DFT results

Compound  Symmetry  System  Theory  Total spin moment m_s of the cell [Bohr magnetons]  Maximum local spin moment [Bohr magnetons]
calcium chloride CaCl2  Fm-3m  Te replacing Cl, 1 in 32  PBE+D3(BJ)  1  0.456